Calculated properties

When the Cr₄Ru (100) surface (I4/m, #87) (9.6 Å thick film) is calculated with HSE12s, the near-Fermi-level density of states (DOS, window half-width ≈ 0.2 eV) is 0.663 states/eV per atom.
When the Hf₄NiSn (101) surface (P4/mcc, #124) (8.4 Å thick film) is calculated with HSE06, the near-Fermi-level density of states (DOS, window half-width ≈ 0.2 eV) is 0.754 states/eV per atom.
When a (0001) slab of Rh₃Ta (approximately 11 Å thick, with Co on the outermost Rh sites) is calculated with PBEsol, the near-Fermi-level density of states (DOS, window half-width ≈ 0.2 eV) is 0.960 states/eV per atom, the spin polarisation near the Fermi level is -45.31 % and the maximum spin magnetic moment on a single atom is 1.360 μ_B.
We ran mBEEF on the PdTa₃ (100) surface (Cmmm, #65) (6.9 Å thick film) and found that its near-Fermi-level density of states (DOS, window half-width ≈ 0.2 eV) is 1.219 states/eV per atom.
When CoRh (I4₁/amd, #141) is calculated with PBEsol, the near-Fermi-level density of states (DOS, window half-width ≈ 0.2 eV) is 1.626 states/eV per atom, the mean Fermi velocity ⟨v_F⟩ is 2.848 10⁵ m/s, the spin polarisation near the Fermi level is -4.41 %, the isotropic shear modulus μ (Hill approximation) is 122.0 GPa, the VRH Young's modulus is 310.1 GPa and the single-crystal elastic constant C11 is 306.3 GPa.
We ran PBEsol on the C₄HfNZr₄ (110) surface (I4/mmm, #139) (7.0 Å thick film) and found that its near-Fermi-level density of states (DOS, window half-width ≈ 0.2 eV) is 0.203 states/eV per atom.
When Al₄CuRu (P4/mmm, #123) is calculated with r2SCAN (remark: doubtful: the k-mesh, or the interpolation on it, may be too coarse), the near-Fermi-level density of states (DOS, window half-width ≈ 0.2 eV) is 0.441 states/eV per atom.
We ran WC on a (110) film of Sc2ZnGa (about 9 Å thick, with Au for the outermost Ga) and found that its near-Fermi-level density of states (DOS, window half-width ≈ 0.2 eV) is 0.805 states/eV per atom.
We ran r2SCAN on the Ag₂Co₃Cu₂ (100) surface (I4mm, #107) (6.6 Å thick film) and found that its near-Fermi-level density of states (DOS, window half-width ≈ 0.2 eV) is 0.667 states/eV per atom, its spin polarisation near the Fermi level is -60.68 % and its maximum spin magnetic moment on a single atom is 2.087 μ_B.
When HfTi2MoN4 (P-3m1) is calculated with HISS, the near-Fermi-level density of states (DOS, window half-width ≈ 0.2 eV) is 0.239 states/eV per atom.
When the (100) surface of PtSnTe (Pca21) (6.5 Å film) is calculated with PBEsol, the near-Fermi-level density of states (DOS, window half-width ≈ 0.2 eV) is 0.264 states/eV per atom.
We ran r2SCAN on the (101) surface of Co5Pt4Ni4 (I4/m) (10.2 Å film) and found that its near-Fermi-level density of states (DOS, window half-width ≈ 0.2 eV) is 0.877 states/eV per atom, its spin polarisation near the Fermi level is -62.35 % and its maximum spin magnetic moment on a single atom is 2.226 μ_B.
We ran rVV10 on a two-dimensional crystal of FeNiSe₄ (C2/m, #12) (1L) and found that its near-Fermi-level density of states (DOS, window half-width ≈ 0.2 eV) is 0.474 states/eV per atom, its spin polarisation near the Fermi level is -48.33 % and its maximum spin magnetic moment on a single atom is 1.605 μ_B.
We ran r2SCAN on the AlCuPt₂ (100) surface (I4/mmm, #139) (6.0 Å thick film) and found that its near-Fermi-level density of states (DOS, window half-width ≈ 0.2 eV) is 0.348 states/eV per atom.
When CoGeZr (P4/nmm, #129) is calculated with r2SCAN+rVV10, the near-Fermi-level density of states (DOS, window half-width ≈ 0.2 eV) is 0.769 states/eV per atom.
When the (100) surface of Nb2WSi2 (P4/mbm) (9.8 Å film) is calculated with r2SCAN+SOC, the near-Fermi-level density of states (DOS, window half-width ≈ 0.2 eV) is 0.508 states/eV per atom.